Formula; Case; Theory; Remark; Result
amorphous Ga-Zn oxide (Ga:Zn = 1:5); "O atom (bonded to 4 Zn; 3.06 Å from the defect) at an O vacancy holding two H (charge +2; as one H on metal and a hydroxyl; the missing O was bonded to 4 Zn; nearest metals Zn at 1.9 Å, Zn at 1.9 Å, Zn at 2.3 Å, Zn at 2.9 Å and Zn at 3.1 Å)"; r2SCAN meta-GGA; "such values missed their lab check; a learned potential made the glass"; "quadrupole coupling C_Q of ¹⁷O -2.62 MHz; field-gradient asymmetry η 0.55"
amorphous Ga-Zn oxide (Ga:Zn = 5:1); "O atom (bonded to 3 Ga; 3.79 Å from the defect) at an O vacancy (charge +2; the missing O was bonded to 3 Ga; nearest metals Ga at 2.0 Å, Ga at 2.1 Å, Ga at 2.7 Å, Ga at 2.9 Å and Ga at 3.3 Å)"; r2SCAN meta-GGA; "such values missed their lab check; a learned potential made the glass; includes a lasting rearrangement of the glass"; "quadrupole coupling C_Q of ¹⁷O -4.82 MHz; field-gradient asymmetry η 0.74"
non-crystalline In–Ga–Zn oxide with [In]:[Ga]:[Zn] = 2:3:1; "O atom (bonded to 1 In and 2 Ga; 3.26 Å from the defect) at an O vacancy (charge +2; the missing O was bonded to 1 In, 2 Ga and 1 Zn; nearest metals Zn at 2.2 Å, Ga at 2.3 Å, Ga at 2.3 Å, In at 2.5 Å and Ga at 3.3 Å)"; r2SCAN meta-GGA; "such values missed their lab check; a learned potential made the glass; includes a lasting rearrangement of the glass"; "quadrupole coupling C_Q of ¹⁷O 5.16 MHz; field-gradient asymmetry η 0.68"
non-crystalline In–Ga–Zn oxide with [In]:[Ga]:[Zn] = 1:1:2; "O atom (bonded to 2 In and 1 Ga; 3.63 Å from the defect) at interstitial H (charge -1; as a hydroxyl; nearest metals Ga at 2.3 Å, Zn at 2.5 Å, Ga at 2.5 Å, Ga at 2.8 Å and Zn at 3.0 Å)"; HSE06 on r2SCAN geometries; "such values missed their lab check; a learned potential made the glass; metals trap two of the electrons, and in HSE06 such forms are almost never as stable as charge +1; includes a lasting rearrangement of the glass"; quadrupole coupling C_Q of ¹⁷O 5.87 MHz
non-crystalline In–Ga–Zn oxide with [In]:[Ga]:[Zn] = 1:3:6; "O atom (bonded to 1 In and 2 Ga; 3.83 Å from the defect) at an O vacancy (charge 0; the missing O was bonded to 1 Ga and 3 Zn; nearest metals Zn at 1.5 Å, Ga at 2.2 Å, Zn at 2.4 Å, Zn at 2.6 Å and Ga at 3.1 Å)"; LAK on r2SCAN geometries; "such values missed their lab check; a learned potential made the glass; it may ionize in a larger cell"; quadrupole coupling C_Q of ¹⁷O 4.42 MHz
amorphous indium-gallium oxide (1:2 In:Ga); "O atom (bonded to 3 Ga; 2.79 Å from the defect) at an O vacancy holding one H (charge -1; as H on metal; the missing O was bonded to 1 In and 3 Ga; nearest metals Ga at 1.4 Å, Ga at 2.0 Å, Ga at 2.3 Å, In at 3.1 Å and Ga at 3.3 Å)"; r2SCAN meta-GGA; "such values missed their lab check; a learned potential made the glass; metals trap two of the electrons, and in HSE06 such forms are almost never as stable as charge +1"; "quadrupole coupling C_Q of ¹⁷O -4.98 MHz; field-gradient asymmetry η 0.83"
non-crystalline In–Ga–Zn oxide with [In]:[Ga]:[Zn] = 3:2:1; "O atom (bonded to 2 In and 1 Ga; 3.09 Å from the defect) at an O vacancy holding one H (charge +1; as H on metal; the missing O was bonded to 1 In, 1 Ga and 2 Zn; nearest metals In at 2.0 Å, Zn at 2.1 Å, Zn at 2.3 Å, Ga at 2.5 Å and In at 3.6 Å)"; HSE06 on r2SCAN geometries; "such values missed their lab check; a learned potential made the glass; includes a lasting rearrangement of the glass"; quadrupole coupling C_Q of ¹⁷O 3.99 MHz
non-crystalline In–Ga–Zn oxide with [In]:[Ga]:[Zn] = 4:2:3; "O atom (neighbours Ga at 1.81 Å (which has 4 O), Zn at 1.91 Å (4 O), In at 2.24 Å (5 O); 3.52 Å from the defect) at an O vacancy holding one H (charge -1; as H on metal; the missing O was bonded to 2 In and 2 Zn; nearest metals In at 1.7 Å, In at 2.1 Å, Zn at 2.3 Å, Zn at 2.3 Å and In at 3.2 Å)"; HSE06 on r2SCAN geometries; "such values missed their lab check; a learned potential made the glass; metals trap two of the electrons, and in HSE06 such forms are almost never as stable as charge +1"; "quadrupole coupling C_Q of ¹⁷O 5.43 MHz; field-gradient asymmetry η 0.08"
non-crystalline In–Ga–Zn oxide with [In]:[Ga]:[Zn] = 5:1:6; "O atom (bonded to 2 In and 1 Zn; to 2 In and 2 Zn without the defect; 2.78 Å from the defect) at interstitial H (charge -1; as a hydroxyl; nearest metals Ga at 2.4 Å, In at 2.5 Å, Ga at 2.5 Å, Zn at 2.6 Å and Zn at 2.6 Å)"; LAK on r2SCAN geometries; "such values missed their lab check; a learned potential made the glass; it may ionize in a larger cell; metals trap two of the electrons, and in HSE06 such forms are almost never as stable as charge +1; includes a lasting rearrangement of the glass"; quadrupole coupling C_Q of ¹⁷O 4.56 MHz
amorphous In-Ga-Zn oxide (In:Ga:Zn = 2:1:1); O atom (bonded to 3 In, 1 Ga and 1 Zn at 1.90 to 2.60 Å), defect-free, quenched sample 8; LAK on r2SCAN geometries; "such values missed their lab check; a learned potential made the glass; the sign means little, as η is near 1"; quadrupole coupling C_Q of ¹⁷O 1.50 MHz
non-crystalline In–Ga–Zn oxide with [In]:[Ga]:[Zn] = 2:1:2; "O atom (bonded to 3 In; 3.25 Å from the defect) at an O vacancy with one H 2.9 Å away (charge -1; as H on metal; the missing O was bonded to 2 Ga and 1 Zn; the metals nearest to the vacant site are In at 2.1 Å, In at 2.1 Å, Zn at 2.2 Å, Zn at 3.3 Å and Ga at 3.4 Å)"; r2SCAN meta-GGA; "such values missed their lab check; a learned potential made the glass; it may ionize in a larger cell; metals trap two of the electrons, and in HSE06 such forms are almost never as stable as charge +1; includes a lasting rearrangement of the glass"; "quadrupole coupling C_Q of ¹⁷O 3.72 MHz; field-gradient asymmetry η 0.24"
non-crystalline In–Ga–Zn oxide with [In]:[Ga]:[Zn] = 4:1:1; "O atom (bonded to 2 In and 2 Zn; 3.82 Å from the defect) at two interstitial H from a split H2 (charge 0; as one H on metal and a hydroxyl; the metals nearest to either H are In at 1.8 Å, In at 2.6 Å, In at 2.6 Å, In at 2.6 Å and In at 2.7 Å)"; r2SCAN meta-GGA; "such values missed their lab check; a learned potential made the glass"; "quadrupole coupling C_Q of ¹⁷O 1.75 MHz; field-gradient asymmetry η 0.51"
amorphous gallium-zinc oxide (1:2 Ga:Zn); "O atom (bonded to 1 Ga and 2 Zn; to 1 Ga and 3 Zn without the defect; 3.77 Å from the defect) at interstitial H (charge -1; as a hydroxyl; nearest metals Zn at 2.4 Å, Zn at 2.4 Å, Zn at 2.4 Å, Zn at 2.7 Å and Ga at 2.9 Å)"; LAK on r2SCAN geometries; "such values missed their lab check; a learned potential made the glass; it may ionize in a larger cell; metals trap two of the electrons, and in HSE06 such forms are almost never as stable as charge +1; includes a lasting rearrangement of the glass"; quadrupole coupling C_Q of ¹⁷O 3.19 MHz
amorphous indium-zinc oxide (5:1 In:Zn); "O atom (bonded to 3 In; 3.54 Å from the defect) at an O vacancy holding one H (charge +1; as H on metal; the missing O was bonded to 2 In and 2 Zn; nearest metals Zn at 1.9 Å, In at 2.2 Å, In at 2.3 Å, Zn at 2.7 Å and In at 3.8 Å)"; LAK on r2SCAN geometries; "such values missed their lab check; a learned potential made the glass"; quadrupole coupling C_Q of ¹⁷O 2.67 MHz
amorphous gallium-zinc oxide (2:1 Ga:Zn); "O atom (neighbours Ga at 1.83 Å (which has 4 O), Ga at 1.87 Å (4 O), Zn at 1.97 Å (4 O); 2.84 Å from the defect) at an O vacancy holding one H (charge +1; as H on metal; the missing O was bonded to 3 Ga; nearest metals Ga at 1.8 Å, Ga at 1.9 Å, Ga at 2.9 Å, Ga at 3.5 Å and Zn at 3.5 Å)"; r2SCAN meta-GGA; "such values missed their lab check; a learned potential made the glass; the sign means little, as η is near 1"; "quadrupole coupling C_Q of ¹⁷O 5.68 MHz; field-gradient asymmetry η 0.94"
amorphous indium-zinc oxide (1:2 In:Zn); "O atom (bonded to 3 In and 1 Zn; 3.06 Å from the defect) at an O vacancy (charge +2; the missing O was bonded to 1 In and 3 Zn; nearest metals Zn at 1.8 Å, In at 2.5 Å, Zn at 2.5 Å, Zn at 2.6 Å and In at 3.3 Å)"; HSE06 on r2SCAN geometries; "such values missed their lab check; a learned potential made the glass; includes a lasting rearrangement of the glass"; quadrupole coupling C_Q of ¹⁷O -2.55 MHz
amorphous indium-zinc oxide (1:1 In:Zn); "O atom (bonded to 3 In and 1 Zn; 3.04 Å from the defect) at interstitial H (charge +1; as a hydroxyl; nearest metals In at 2.6 Å, In at 2.7 Å, In at 2.7 Å, In at 2.8 Å and In at 2.9 Å)"; LAK on r2SCAN geometries; "such values missed their lab check; a learned potential made the glass"; quadrupole coupling C_Q of ¹⁷O 4.00 MHz
In₂O₃ with an amorphous structure; O atom (bonded to 4 In at 2.10 to 2.20 Å), defect-free, quenched sample 6; r2SCAN with semicore states; "such values missed their lab check; a learned potential made the glass"; quadrupole coupling C_Q of ¹⁷O -1.47 MHz
amorphous In-Ga oxide (In:Ga = 2:1); "O atom (bonded to 2 In and 1 Ga; 3.07 Å from the defect) at an O vacancy (charge +2; the missing O was bonded to 4 In; nearest metals In at 2.3 Å, In at 2.4 Å, In at 2.5 Å, In at 2.8 Å and In at 3.0 Å)"; LAK on r2SCAN geometries; "such values missed their lab check; a learned potential made the glass"; quadrupole coupling C_Q of ¹⁷O 5.60 MHz
amorphous In-Zn oxide (In:Zn = 1:5); "O atom (bonded to 1 In and 3 Zn; 3.80 Å from the defect) at interstitial H (charge -1; as a hydroxyl; nearest metals Zn at 2.4 Å, Zn at 2.6 Å, Zn at 2.7 Å, Zn at 2.9 Å and Zn at 3.0 Å)"; HSE06 on r2SCAN geometries; "such values missed their lab check; a learned potential made the glass; it may ionize in a larger cell; metals trap two of the electrons, and in HSE06 such forms are almost never as stable as charge +1"; quadrupole coupling C_Q of ¹⁷O -4.03 MHz
amorphous indium-gallium oxide (1:5 In:Ga); O atom (bonded to 3 Ga at 1.85 to 1.95 Å), defect-free, quenched sample 3; r2SCAN with semicore states; "such values missed their lab check; a learned potential made the glass"; quadrupole coupling C_Q of ¹⁷O 7.30 MHz
amorphous In-Ga-Zn oxide (In:Ga:Zn = 1:4:1); "O atom (bonded to 1 In and 2 Ga; 2.43 Å from the defect) at an O vacancy holding two H (charge +2; as one H on metal and a hydroxyl; the missing O was bonded to 2 Ga and 1 Zn; nearest metals Ga at 1.9 Å, Ga at 2.2 Å, Zn at 2.6 Å, Ga at 3.0 Å and Ga at 3.6 Å)"; LAK on r2SCAN geometries; "such values missed their lab check; a learned potential made the glass"; quadrupole coupling C_Q of ¹⁷O 4.59 MHz
Ga₂O₃ with an amorphous structure; O atom (bonded to 3 Ga at 1.89 to 1.92 Å) (the higher in coupling of 2 such), defect-free, quenched sample 8; LAK on r2SCAN geometries; "such values missed their lab check; a learned potential made the glass"; quadrupole coupling C_Q of ¹⁷O 5.76 MHz
non-crystalline In–Ga–Zn oxide with [In]:[Ga]:[Zn] = 10:1:1; "O atom (neighbours In at 2.08 Å (which has 5 O), In at 2.18 Å (5 O), In at 2.27 Å (4 O), In at 2.35 Å (5 O); 2.91 Å from the defect) at an O vacancy holding two H (charge 0; as two H on metals; the missing O was bonded to 2 In and 1 Ga; nearest metals In at 1.8 Å, In at 2.1 Å, Ga at 2.9 Å, In at 3.2 Å and In at 3.5 Å)"; r2SCAN meta-GGA; "such values missed their lab check; a learned potential made the glass"; "quadrupole coupling C_Q of ¹⁷O 2.30 MHz; field-gradient asymmetry η 0.61"
amorphous indium-zinc oxide (2:1 In:Zn); "O atom (bonded to 4 In; 2.88 Å from the defect) at an O vacancy holding one H (charge +1; as H on metal; the missing O was bonded to 3 In; nearest metals In at 2.0 Å, In at 2.3 Å, In at 2.4 Å, In at 3.1 Å and In at 3.2 Å)"; LAK on r2SCAN geometries; "such values missed their lab check; a learned potential made the glass; the structure isn't a minimum in HSE06"; quadrupole coupling C_Q of ¹⁷O -2.58 MHz
non-crystalline In–Ga–Zn oxide with [In]:[Ga]:[Zn] = 5:1:3; "O atom (bonded to 1 In, 1 Ga and 1 Zn; 3.23 Å from the defect) at interstitial H (charge +1; as a hydroxyl; nearest metals Ga at 2.5 Å, In at 2.6 Å, In at 2.6 Å, In at 2.9 Å and In at 3.1 Å)"; r2SCAN meta-GGA; "such values missed their lab check; a learned potential made the glass"; "quadrupole coupling C_Q of ¹⁷O 5.15 MHz; field-gradient asymmetry η 0.55"
amorphous In-Ga-Zn oxide (In:Ga:Zn = 2:1:3); "O atom (bonded to 2 Ga and 1 Zn; 3.63 Å from the defect) at an O vacancy (charge +2; the missing O was bonded to 1 Ga and 3 Zn; nearest metals Zn at 2.2 Å, Ga at 2.2 Å, Zn at 2.2 Å, Zn at 2.6 Å and Ga at 3.2 Å)"; HSE06 on r2SCAN geometries; "such values missed their lab check; a learned potential made the glass; includes a lasting rearrangement of the glass"; quadrupole coupling C_Q of ¹⁷O 5.00 MHz
non-crystalline In–Ga–Zn oxide with [In]:[Ga]:[Zn] = 1:3:2; "O atom (bonded to 1 In and 3 Zn; 2.86 Å from the defect) at an O vacancy holding one H (charge +1; as H on metal; the missing O was bonded to 1 Ga and 3 Zn; nearest metals Zn at 1.9 Å, Zn at 1.9 Å, Ga at 2.4 Å, Zn at 3.0 Å and Ga at 3.4 Å)"; LAK on r2SCAN geometries; "such values missed their lab check; a learned potential made the glass"; quadrupole coupling C_Q of ¹⁷O 2.92 MHz
amorphous In-Ga oxide (In:Ga = 3:1); "O atom (bonded to 2 In and 1 Ga; to 3 In and 1 Ga without the defect; 2.70 Å from the defect) at an O vacancy (charge +2; the missing O was bonded to 2 In and 1 Ga; nearest metals Ga at 2.1 Å, In at 2.5 Å, In at 2.7 Å, In at 3.1 Å and In at 3.2 Å)"; r2SCAN meta-GGA; "such values missed their lab check; a learned potential made the glass; the sign means little, as η is near 1"; "quadrupole coupling C_Q of ¹⁷O 5.00 MHz; field-gradient asymmetry η 0.94"
amorphous In-Ga oxide (In:Ga = 1:1); "O atom (bonded to 3 In; 2.50 Å from the defect) at an O vacancy holding one H (charge -1; as H on metal; the missing O was bonded to 3 In and 1 Ga; nearest metals Ga at 1.7 Å, In at 2.0 Å, In at 2.4 Å, In at 2.7 Å and In at 2.9 Å)"; LAK on r2SCAN geometries; "such values missed their lab check; a learned potential made the glass; the structure isn't a minimum in HSE06; it may ionize in a larger cell; metals trap two of the electrons, and in HSE06 such forms are almost never as stable as charge +1"; quadrupole coupling C_Q of ¹⁷O 4.97 MHz
non-crystalline In–Ga–Zn oxide with [In]:[Ga]:[Zn] = 1:1:4; "O atom (bonded to 1 In and 3 Zn; 3.65 Å from the defect) at interstitial H (charge -1; as a hydroxyl; nearest metals Zn at 2.5 Å, In at 2.6 Å, Zn at 2.9 Å, In at 2.9 Å and Zn at 3.4 Å)"; HSE06 on r2SCAN geometries; "such values missed their lab check; a learned potential made the glass; metals trap two of the electrons, and in HSE06 such forms are almost never as stable as charge +1; includes a lasting rearrangement of the glass"; quadrupole coupling C_Q of ¹⁷O 1.47 MHz
amorphous gallium-zinc oxide (1:1 Ga:Zn); "O atom (bonded to 1 Ga and 3 Zn; 2.96 Å from the defect) at an O vacancy with one H 4.0 Å away (charge -1; as H on metal; the missing O was bonded to 2 Ga and 2 Zn; the metals nearest to the vacant site are Ga at 1.3 Å, Zn at 1.8 Å, Zn at 2.1 Å, Zn at 3.2 Å and Zn at 3.4 Å)"; r2SCAN meta-GGA; "such values missed their lab check; a learned potential made the glass; metals trap two of the electrons"; "quadrupole coupling C_Q of ¹⁷O 2.73 MHz; field-gradient asymmetry η 0.41"